Y₂Ir₄RhB₄ [Fmmm], neutral vacancy on the Y sublattice (V_{Y}), 33-atom simulation cell, with respect to the elemental phases by MACE-MPA-0 (machine-learned potential) -> ΔE_f 3.35 eV
Ga₃BAs₄ [P3m1], neutral H at an interstitial site (Hᵢ), 32-atom simulation cell, with respect to the elemental phases by PET-OMat-S (machine-learned potential) -> ΔE_f -0.07 eV
Ti₂Co [I4/mcm], neutral vacancy on the Ti sublattice (V_{Ti}), 24-atom host supercell, Co-rich regime by DFT (PBEsol) -> ΔE_f 1.91 eV
LiZrNiIn [F4̄3m], neutral vacancy on the Ni sublattice (V_{Ni}), 32-atom simulation cell, with respect to the elemental phases by r²SCAN+rVV10 -> ΔE_f 2.63 eV